When the Pb_Al defect in Al₂Co₂Ti (I4/mmm, #139) (1 out of 10) is calculated with PBEsol+DMFT, the largest lasting moment of a d shell in the paramagnet is 0.654 μB and the largest instantaneous moment of a d shell is 1.661 μB.